Simulation summary

Calculations on Au1 Cs1 H3 (I4/mmm, No. 139) with PBEsol yield a hole mass (harmonic mean over directions) of 0.475 m_e, a shear modulus (Hill average) of 8.00 GPa, a Young's modulus (Hill average) of 20.53 GPa, an elastic constant C11 of 29.21 GPa and an elastic constant C12 of 4.48 GPa.

With HSE06, we obtain for ordered NaLuSe<sub>0.25</sub>S<sub>1.75</sub> (R3m, No. 160) an energy of mixing from NaLuSe2 and NaLuS2 in the R-3m structure of 3.607 meV/atom.